{"compound": "CaGe2", "space_group": "P63mc", "method": "DFT-r2SCAN", "shear modulus [GPa]": 39.4, "Young's modulus [GPa]": 96.1, "Poisson ratio": 0.22, "density [g/cm³]": 4.37, "hydrostatic bulk modulus [GPa]": 56.8, "universal anisotropy index": 0.05}
{"compound": "monoclinic Ta-Ru-Rh compound Ta4Ru5Rh", "space_group": "C2/m", "method": "DFT-r2SCAN", "shear modulus [GPa]": 118, "Young's modulus [GPa]": 309, "Poisson ratio": 0.31, "density [g/cm³]": 14.4, "hydrostatic bulk modulus [GPa]": 276, "universal anisotropy index": 0.20}
{"compound": "Ba2OTe", "space_group": "Cmcm", "method": "r²SCAN+rVV10", "shear modulus [GPa]": 17.0, "Young's modulus [GPa]": 44.5, "Poisson ratio": 0.31, "density [g/cm³]": 5.24, "hydrostatic bulk modulus [GPa]": 37.5, "universal anisotropy index": 1.6}
{"compound": "orthorhombic strontium magnesium fluoride SrMgF4", "space_group": "Cmcm", "method": "DFT-r2SCAN", "shear modulus [GPa]": 34.2, "Young's modulus [GPa]": 85.9, "Poisson ratio": 0.26, "density [g/cm³]": 3.85, "hydrostatic bulk modulus [GPa]": 53.2, "universal anisotropy index": 1.5, "experimental value": "density 3.9 g/cm³ (X-ray density, X-ray powder diffraction)"}